First-principles data

Formula, Symmetry, Case, Method, Remark, DOS within ~0.4 eV of EF [states/eV per atom], Spin polarisation in the vicinity of the Fermi level [%], net spin magnetisation per cell [μ_B], Largest atomic spin magnetic moment [μ_B]
dicobalt boride, "I4/mcm, No. 140", "tantalum-on-cobalt substitution, site fraction 1/16", HSE12s, doubtful: the cell isn't fully relaxed, 0.188, -0.71, 29.34, 2.345